DFT results

According to MACE-MPA-0 (machine-learned potential), the (100) facet of ZrTiSi2 (Pmn21) (d_slab = 3.7 Å) has a surface formation energy of 1.85 J/m^2. At the PBE level, the (001) surface of FeB-type TiSi (Pnma) (10.0 Å film) shows a surface formation energy of 2.42 J/m^2. At the PBEsol level, the (001) facet of W2MoSiGe5 (C2) (d_slab = 13.5 Å) shows a surface formation energy of 1.40 J/m^2. As measured, Be (hcp, P63/mmc) has a mean surface energy of 1 J/m². At the PBE level, the (11-20) facet of beryllium (Be) (P63/mmc) (d_slab = 3.4 Å) shows a surface formation energy of 2.11 J/m^2.